InP/In0.9375Al0.0625As0.25P0.75 on InP(001) was studied in HSE06+SOC, where its CBO (In0.9375Al0.0625As0.25P0.75 relative to InP) equals -0.0308 eV, its VBO (InP relative to In0.9375Al0.0625As0.25P0.75) equals -0.128 eV, its calculated band gap E_g of InP equals 1.38 eV and its calculated band gap E_g of In0.9375Al0.0625As0.25P0.75 equals 1.23 eV.

a NaCl(100)/CaTiO3(010) junction was studied in r²SCAN+rVV10, where its work of separation equals 1.06 J m⁻², its shortest distance across the interface equals 2.38 Å and its interface dipole barrier equals -0.232 eV.

Within r²SCAN+rVV10 with HSE06 band edges, 1L-CdBr2/1L-ZrSSe is found to have a CBO (CdBr2 relative to ZrSSe) of 1.43 eV.

P63/mmc MoS2(0001) on I-42m Ag2ZnSnS4(001) was studied in r²SCAN+rVV10 with HSE06 band edges, where its VBO (MoS2 relative to Ag2ZnSnS4) equals -0.538 eV and its CBO (MoS2 relative to Ag2ZnSnS4) equals -0.417 eV.

Within r²SCAN+rVV10, trigonal lithium hexafluorohafnate (space group P-31m, trigonal) is found to have a work of adhesion to Ag(111) (r2SCAN+rVV10) of 0.34 J m⁻², an excess energy per unit area of the interface with silver (111) at the r²SCAN+rVV10 level of 1.32 J m⁻² and a ratio of work of adhesion to work of cohesion for the interface with Ag(111) (DFT, r2SCAN+rVV10) of 0.14.

Within HSE06 with r²SCAN's spin-orbit shift, YOBr on PtO2 is found to have a calculated band gap E_g of PtO2 of 3.43 eV and a calculated band gap E_g of YOBr of 5.89 eV.

the tetragonal YCu6Ge2(001) surface (space group P4/mmm, tetragonal) was studied in r2SCAN, where its surface formation energy equals 1.34 J m⁻².

a LaCuO2(01-12)/CaSe(100) junction was studied in r²SCAN+rVV10, where its work of separation equals 0.728 J m⁻², its shortest distance across the interface equals 2.30 Å and its interface dipole barrier equals -0.453 eV.

Within r²SCAN+rVV10, Ni(111) on ZrO2(111) (baddeleyite structure) is found to have an equilibrium interfacial distance d_0 of 1.57 Å.

Within HSE06 with r²SCAN's spin-orbit shift, PtTeSe on MoTeSe is found to have a calculated band gap E_g of MoTeSe of 1.59 eV and a calculated band gap E_g of PtTeSe of 1.13 eV.

Within r²SCAN+rVV10, a TiSi2(010) (Cmcm)/In4Se3(100) junction, lattice match 2 (remark: this method failed a lab check: work of separation) is found to have a work of separation of 1.63 J m⁻².

Within r²SCAN+rVV10, R-3m PtCoO2(0001) on P63/mmc Hf(0001), fit 2 is found to have a work of separation of 7.54 J m⁻², a shortest distance across the interface of 2.47 Å and a work function of PtCoO2 minus that of Hf of 0.713 eV.

Within HSE06+SOC, the Zn0.75Cd0.25S0.1875Se0.125Te0.6875–Zn0.75Cd0.25S0.625Se0.375 heterointerface, strained to Zn0.6875Cd0.3125Se (001) is found to have a CBO (Zn0.75Cd0.25S0.625Se0.375 relative to Zn0.75Cd0.25S0.1875Se0.125Te0.6875) of -0.304 eV, a VBO (Zn0.75Cd0.25S0.1875Se0.125Te0.6875 relative to Zn0.75Cd0.25S0.625Se0.375) of 1.02 eV, a calculated band gap E_g of Zn0.75Cd0.25S0.1875Se0.125Te0.6875 of 1.53 eV and a calculated band gap E_g of Zn0.75Cd0.25S0.625Se0.375 of 2.25 eV.

Within r²SCAN+rVV10, Sn(100) in contact with Nb2O5(110) (remark: this method failed a lab check: a work of adhesion's change between two substrates) is found to have a work of separation of 0.580 J m⁻², a work of adhesion (limited to the metal's work of cohesion) of 0.576 J m⁻² and an angle of contact of 91.7 °.

Zn0.0625Cd0.9375Se/Hg0.1875Cd0.125Mg0.6875Se on Zn0.375Cd0.625Se(001) was studied in HSE06+SOC, where its CBO (Hg0.1875Cd0.125Mg0.6875Se relative to Zn0.0625Cd0.9375Se) equals 0.458 eV, its VBO (Zn0.0625Cd0.9375Se relative to Hg0.1875Cd0.125Mg0.6875Se) equals 0.431 eV, its calculated band gap E_g of Zn0.0625Cd0.9375Se equals 1.38 eV and its calculated band gap E_g of Hg0.1875Cd0.125Mg0.6875Se equals 2.26 eV.

Within r²SCAN+rVV10 with HSE06 band edges, TiN(100) deposited on TlI(001) (remark: this method failed a lab check: a barrier's change between two metals on one substrate) is found to have an n-type barrier height of 0.0401 eV and a p-type barrier height of 2.21 eV.

Fm-3m ScSb(100) on C2/c Bi2Se3O10(110), fit 2 was studied in r²SCAN+rVV10, where its shortest distance across the interface equals 1.98 Å and its interface dipole barrier equals 0.281 eV.

a Rh(110)/SiC(110) (F-43m) junction was studied in r²SCAN+rVV10 (remark: this method failed a lab check: work of separation), where its work of separation equals 3.86 J m⁻².

an Ag(111)/Sr2Sn(100) junction was studied in r²SCAN+rVV10 (remark: this method failed a lab check: work of separation), where its work of separation equals 1.04 J m⁻².

P4/mmm FeNi(101) on Fm-3m Mg2Ge(111) was studied in r²SCAN+rVV10 with HSE06 band edges (remark: this method failed a lab check: a barrier's change between two metals on one substrate), where its n-type barrier height equals -0.105 eV and its p-type barrier height equals 0.526 eV.

Within r²SCAN+rVV10 with HSE06 band edges, BaSnF6(10-10) covered by Si(100) is found to have a VBO (Si relative to BaSnF6) of 7.25 eV and a CBO (Si relative to BaSnF6) of 0.613 eV.

I41/amd CaCrO4(110) on Pn-3m Cu2O(111) was studied in r²SCAN+rVV10, where its work of separation equals 1.18 J m⁻², its shortest distance across the interface equals 1.83 Å and its interface dipole barrier equals 0.391 eV.

Within r2SCAN, Al3Cd on amorphous ZrO2 (remark: a learned potential made the glass; this method failed a lab check: effective work function on HfO₂) is found to have a Φ_m,eff of 3.61 eV.

Within r²SCAN+rVV10, I41/amd Sn(101) on F-43m BAs(110), fit 3 is found to have a shortest distance across the interface of 2.34 Å and an interface dipole barrier of -0.900 eV.